DFT results

At the r²SCAN level, orthorhombic BaGeOF4 (Pbcm) (T = 600 K) shows a size of cubic forces relative to harmonic forces in per cent for classical thermal motion of 23, a percent of heat-carrying phonon scattering due to four-phonon processes of 17 and a coherences' conductivity κ_C as a percentage of total lattice thermal conductivity of 28.

According to r²SCAN, Ba3Al2F12 (Pnnm) (at 300 K) has a size of cubic forces relative to harmonic forces in per cent for classical thermal motion of 16, a percent of heat-carrying phonon scattering due to four-phonon processes of 15 and a coherences' conductivity κ_C as a percentage of total lattice thermal conductivity of 48.

According to r2SCAN+rVV10, tetragonal Ba2Ca2SbAsO (I4mm) (T = 600 K) has a size of cubic forces relative to harmonic forces in per cent for classical thermal motion of 23, a percent of heat-carrying phonon scattering due to four-phonon processes of 15 and a coherences' conductivity κ_C as a percentage of total lattice thermal conductivity of 10.

According to r²SCAN, KCuO (I4/mmm) (at 300 K) has a size of cubic forces relative to harmonic forces in per cent for classical thermal motion of 24, a percent of heat-carrying phonon scattering due to four-phonon processes of 10 and a coherences' conductivity κ_C as a percentage of total lattice thermal conductivity of 6.